Calculated properties

compound, case, functional, remark, "Eth (thermochemical, 0 K) [eV]"
the gas-phase dissociative ionization e⁻ + HfCp(NMe2)2 → HfCp(NMe2) + NMe2⁺ + 2 e⁻, -, PBE0-D3(BJ)//ωB97X-D3(BJ), "not checked against measurements; a ground state's spin is unsure; the ion is taken intact, though it has a lower isomer", 12.58
the gas-phase dissociative ionization e⁻ + AcOtBu → OtBu + CH3CO⁺ + 2 e⁻, parent molecule: tert-butyl acetate, ωB97M-V//ωB97X-D3(BJ), -, 11.10
H⁺ fragment ion production via e⁻ + RuO2H2 → RuO2H + H⁺ + 2e⁻ in the gas phase, -, PBE0-D3(BJ)//ωB97X-D3(BJ), not checked against measurements, 16.53
reaction Si(SiH3)Cl2(g) + e⁻ → Si(SiH3)Cl⁺(g) + Cl⁻(g) + e⁻, -, B2GP-PLYP-D3(BJ)//ωB97X-D3(BJ), not checked against measurements, 8.12
the gas-phase dissociative ionization e⁻ + AsO2Br → AsOBr⁺ + O + 2 e⁻, -, r²SCAN-D4//ωB97X-D3(BJ), not checked against measurements, 13.32
gas-phase dissociative electron attachment e⁻ + ZrF4(NCMe) → ZrF3(NCMe) + F⁻, NCMe: acetonitrile, B2GP-PLYP-D3(BJ)//ωB97X-D3(BJ), not checked against measurements, 3.39
the gas-phase dissociative ionization e⁻ + SOF3 → SOF2⁺ + F + 2 e⁻, -, r²SCAN-D4//ωB97X-D3(BJ), not checked against measurements, 13.21
F⁺ fragment ion production via e⁻ + HfHF3 → HfHF2 + F⁺ + 2e⁻ in the gas phase, -, CCSD(T)//ωB97X-D3(BJ), not checked against measurements, 24.48
reaction CHClI2(g) + e⁻ → CClI2⁺(g) + H⁻(g) + e⁻, -, r²SCAN-D4//ωB97X-D3(BJ), not checked against measurements, 10.55
gas-phase dissociative ionization e⁻ + Ru(CO)(PMe3) → Ru(CO) + PMe3⁺ + 2 e⁻, -, ωB97M-V//ωB97X-D3(BJ), not checked against measurements; a ground state's spin is unsure, 9.36
the gas-phase dissociative electron attachment e⁻ + IrCl(CO)3 → Ir(CO)3⁻ + Cl, -, PBE0-D3(BJ)//ωB97X-D3(BJ), not checked against measurements, 1.34
gas-phase dissociative ionization e⁻ + TiF4(PMe3) → TiF3(PMe3)⁺ + F + 2 e⁻, -, ωB97M-V//ωB97X-D3(BJ), not checked against measurements, 11.86